Within PBEsol, BaCuBiSe3 in P21/m (remark: doubtful) is found to have a harmonic mean of the directional hole effective masses of 1.216 m_e. Within HSE06, Sn substituting for Al in ZrRuAl in P31m (1 in 9) is found to have a ΔE_sub of 0.2 eV.